DFT results

vysotskite (palladium(II) sulfide) (P4₂/m); r²SCAN; phonon free energy Fph(50 K): 43 meV per atom; phonon free energy Fph(100 K): 41 meV per atom; phonon free energy Fph(200 K): 26 meV per atom; phonon free energy Fph(298 K): 3 meV per atom; phonon free energy Fph(600 K): -110 meV per atom; phonon free energy Fph(1000 K): -318 meV per atom
Ba2GdMoO6 (C2/m); r²SCAN+U; phonon free energy Fph(50 K): 50 meV per atom; phonon free energy Fph(100 K): 47 meV per atom; phonon free energy Fph(200 K): 32 meV per atom; phonon free energy Fph(298 K): 8 meV per atom; phonon free energy Fph(600 K): -103 meV per atom; phonon free energy Fph(1000 K): -308 meV per atom